DFT results

Calculations on the SrZn2InGa (100) surface [No. 44] (film 8.7 angstroms in thickness) with MACE-MPA-0 (machine-learned potential) yield a surface formation energy of 0.71 J m-2.
With DFT (r2SCAN), we obtain for Y2NbVSe8 [No. 82] a hole effective mass (harmonic mean over directions) of 0.891 m₀.
Calculations on La2Co2B3C [No. 1] with DFT (r2SCAN) yield an average distance from B to the nearest atom of 1.612 Å.
With DFT (r2SCAN), we obtain for the (101) surface of YMnGe [P4/nmm] (10.3 Å film) a net magnetization of 1.08 Bohr magnetons per atom.
Calculations on a neutral interstitial oxygen atom (O(i)) in TiCuAl5 [No. 160] (28 atoms/cell) with DFT (PBEsol) yield a mean density of states in a window of roughly ±0.4 eV centred on E_F of 0.546 states/eV per atom.
Calculations on Ti substituting for Hf in HfMn [Fd-3m] (1 in 12) with DFT (r2SCAN) (remark: doubtful: the cells may be in different spin or electronic states, so their differences needn't come from the stated change) yield a mean density of states in a window of roughly ±0.4 eV centred on E_F of 0.860 states/eV per atom and a net μ_spin per cell of 4.351 μ_B.
Calculations on the thortveitite-type Ca2As2O7 (110) surface [No. 12] (film 5.5 angstroms in thickness) with DFT (PBEsol) (remark: doubtful: the cells may differ in a second way, such as a distortion that only some of them made, so their differences needn't come from the stated change) yield an electron affinity χ of 3.18 eV.
With DFT (PBEsol), we obtain for Hf2SnGeO8 [I-4m2] a compression modulus of 205 GPa.
With DFT (PBEsol), we obtain for AuZn5 [P21/m] a mean atomic volume of 14.6 Å³ per atom.
Calculations on the IrCo2Ga (110) surface [No. 216] (film 4.1 angstroms in thickness) with vdW-DF yield a mean density of states in a window of roughly ±0.2 eV centred on E_F of 1.296 states/eV per atom and a maximum local spin moment of 1.882 μ_B.
Calculations on the MnNiGe (001) surface [No. 62] (film 10.5 angstroms in thickness) with DFT (PBEsol) yield a net magnetization of 1.03 Bohr magnetons per atom.
With hybrid DFT (HSE06), we obtain for a neutral potassium vacancy defect (Vac(K)) in Cs3KS2 [No. 115] (24 atoms/cell) (remark: doubtful: the k-mesh, or the interpolation on it, may be too coarse) a theoretical widest band gap in the vicinity of the Fermi level of 2.580 eV.
With MS-PBEl, we obtain for a neutral H interstitial in ZnGaBi [F-43m] (24-atom cell, from the pure elements) (remark: doubtful: it includes the strain energy of another functional's geometry) an energy of formation of 0.85 eV.
With DFT (PBEsol), we obtain for a neutral gallium vacancy defect (Vac(Ga)) in YPt4GaAl2 [No. 166] (32-atom host supercell, chemical potentials taken from the elemental phases) an energy of formation of 1.39 eV.
With PET-OMat-S (machine-learned potential), we obtain for a lutetium-for-scandium substitution (Lu(Sc)) in Sc2Pt5Ge [No. 55] (1 of 8 replaced) a substitution energy of -0.09 eV.
With hybrid DFT (HSE06), we obtain for a neutral interstitial carbon atom (C(i)) in TiVW4N6 [No. 6] (24-atom host supercell, chemical potentials taken from the elemental phases) (remark: doubtful: it includes the strain energy of another functional's geometry) an energy of formation of 5.23 eV.